First-principles data

When the reaction MoBr$_4$* + Si* -> MoBr$_3$* + SiBr* on silicon-terminated tetragonal MoSi$_2$(112) precovered with 16.9 Si/nm² (A = 1.24 nm²) is calculated with optB88-vdW//rev-vdW-DF2 (remark: the same calculation in rev-vdW-DF2 missed its lab check on clean surfaces' barriers; the layer has a lower arrangement that the search missed; the surface itself rearranges; the layer rearranges into a lower form than its reference; the clean surface's value is doubtful), the energy of the transition state less that on the clean surface, both relative to the gas is -0.70 eV.

We ran RPBE//rev-vdW-DF2 on the TaCl$_5$* + Al* → TaCl$_4$* + AlCl* step on Al-terminated Al$_3$Ta(110) bearing an Al precoverage of 17.2 atoms per nm² (A = 1.4 nm²) and found that its energy of the transition state less that on the clean surface, both relative to the gas is 0.46 eV.